Calculated properties

r²SCAN predicts that the (100) face of zirconium tantalum silicide Zr2TaSi2 (space group P4/mbm) (17.1 Å slab) has a vacuum work function of 3.70 eV.
PBEsol gives the (100) surface of Ca2Ni2Ge (space group C2/c) (8.9 Å film) a vacuum work function of 2.89 eV.